Calculated properties

Crystal & Case & Method & Remark & Result \\
\hline
polar orthorhombic (Pca21) HfO2 with Y on 6.25% of the cation sites, Si on 3.12% of the cation sites and compensating vacancies on 1.56% of the O sites & stress-free, one quasi-random Hf29Y2SiO63 cell, uniform polarization reversal with the polar and spacer layers swapping roles & HSE06 on r²SCAN+rVV10 geometries & not checked against measurements; includes an atom's hop to another site; may be too low, as this method's own top may lie elsewhere; another path to the same state is lower & polarization reversal barrier 51.8 meV per formula unit \\
amorphous Al₂O₃ with 7.2 OH/nm² & reaction Mo(CO)6 → Mo(CO)5* + CO at a full inhibitor layer of butylamine (bound by BuNH2 + OH* → C4H10N* + H2O; 3.6 per nm²), less one molecule per cell,, 1.11 nm² cell, gas at 10 Pa & transition-state theory on HSE06-D3(BJ)//r²SCAN+rVV10 & not checked against measurements; an unconfirmed saddle; one patch of a glass that a learned potential made; the slab has a lower form; with estimated vibrations & Arrhenius activation energy Ea with the adsorbed state as initial state, T = 250 °C 1.11 eV; log k (base 10, k in s⁻¹) for the surface reaction from the adsorbed state at 250 °C 1.7; log10 of the rate constant of the reverse reaction in s⁻¹ at 250 °C 12.1; log10 of the reactive sticking coefficient at 250 °C -9.1 \\